PBEsol+SOC predicts that a Cr atom occupying an Y lattice site (Cr_Y) in cubic B₆Y [Pm3̄m] (substituted fraction x = 1/4) has a DOS within ~0.4 eV of E_F of 0.147 states/eV per atom, a cell spin magnetic moment of 3.976 μ_B, a maximum atom-resolved spin moment of 3.631 μ_B and a maximum absolute site-resolved orbital moment m_orb of 0.016 μ_B.
r2SCAN+rVV10 predicts that Au substituting for Ni (next to 2 Cr, 2 Fe and 8 Ni) in CrFeNi6 [P4/mmm] (1 in 24) has a DOS within ~0.4 eV of E_F of 0.858 states/eV per atom, a spin polarisation near the Fermi level of 12.38 %, a cell spin magnetic moment of 39.14 μ_B and a maximum atom-resolved spin moment of 3.231 μ_B.
r2SCAN gives an As atom occupying a Si lattice site (As_Si) (site 2 of 2) in orthorhombic Ge₃Si₃Ti₁₀ [Amm2] (substituted fraction x = 1/6) a DOS within ~0.4 eV of E_F of 0.672 states/eV per atom.
OFR2 predicts that orthorhombic Au₈Hf₃Sc₃ [Amm2] has a DOS within ~0.4 eV of E_F of 0.696 states/eV per atom.
r2SCAN+SOC predicts that tetragonal MoSnW [I4/mmm] has a DOS within ~0.4 eV of E_F of 0.351 states/eV per atom.
r2SCAN predicts that an In atom occupying a Ge lattice site (In_Ge) in tetragonal Co₂GeMg₂ [P4/mbm] (25% In doping) has a DOS within ~0.4 eV of E_F of 0.593 states/eV per atom.
HSE06 predicts that a neutral Pt vacancy in VPtGa [I4mm] (27-atom cell) has a DOS within ~0.4 eV of E_F of 0.427 states/eV per atom.
HSE06 gives a Se atom occupying a N lattice site (Se_N) (next to 4 Hf, 1 Nb and 1 Zr) in tetragonal HfN₅NbZr₃ [I4mm] (substituted fraction x = 1/25) a DOS within ~0.4 eV of E_F of 0.265 states/eV per atom.